First-principles data

ordered W<sub>0.5</sub>Mo<sub>0.5</sub>Se<sub>2</sub> (space group Pmma), 2D form, thickness 1 layer by optB88-vdW => electron effective mass 0.47 m_e
Na2TaNbS6 (space group R3) by LDA => electron effective mass 0.46 m_e